First-principles data

Within DFT (LDA), zinc oxide (ZnO) [P4/mmm] (-2.4% biaxial strain in the (001) plane) is found to have a strain energy of 33.37 meV atom⁻¹.